Computed values

compound; space group; case; functional; remark; Cauchy stress at the first lattice instability (soft-phonon type) [GPa]; tensile engineering strain at first instability [%]
tetragonal SiO2 (silicon(IV) oxide); #136; rutile-type, tension parallel to [001] (other stress components fully relaxed); r2SCAN meta-GGA; "not checked against measurements; approximate; only a few wavevectors were tested"; 59.5; 15.8